Calculated properties

* monoclinic AgSiTe₃Zn (P2₁/c, No. 14): TASK computed E_g,dir^TASK − E_g,fund^TASK 0.02 eV
* orthorhombic HfN₄TiZn₂ (Pmn2₁, No. 31): r2SCAN meta-GGA net spin moment 0.00 Bohr magnetons per atom
* tetragonal O₈TiV₆ (I4̄2m, No. 121): r2SCAN+U atomic volume 10.5 Å3/atom
* wurtzite-derived Mg₂N₃Sb (Cmc2₁, No. 36): rev-vdW-DF2 computed VBM–CBM gap 1.43 eV
* NiGeO4 (Cmmm): HSE06 hybrid DFT computed smallest direct gap 1.17 eV
* monoclinic InSe (Cc, No. 9): r2SCAN meta-GGA density 5.18 g cm⁻³, energy relative to competing phases 124 meV per atom, cohesive energy E_c 3.02 eV/atom; vs measured: InSe (rhombohedral, R3m): density = 5.53 g/cm³
* Ba3Ge (Cmcm): r2SCAN+rVV10 heat of formation -0.44 eV/atom
* CaCu2SnGeTe4 (Cm): r2SCAN, of the electrons alone, at long wavelengths linear birefringence 0.750, refr. index 4.271
* rhombohedral CaSe₂Sn (R3̄m, No. 166): HSE06 hybrid DFT computed VBM–CBM gap 1.45 eV
* tetragonal AgLi₅Ta₂Te₈ (I4̄m2, No. 119): HSE06 hybrid DFT computed VBM–CBM gap 2.24 eV
* PbGeTeS (R3m): HSE06 with spin-orbit coupling HSE06 lowest direct band gap minus fundamental band gap, both including spin–orbit coupling 0.24 eV, HSE06 VBM valley splitting 0.000 meV, Rashba contribution to the spin texture at the conduction band edge (HSE06) 87 %
* tetragonal AlGa₃ (P4₂/mnm, No. 136): r2SCAN, for the best-conducting or the mean polarisation ħω_p of the lowest plasmon (most conductive polarisation or polarisation average) 13.54 eV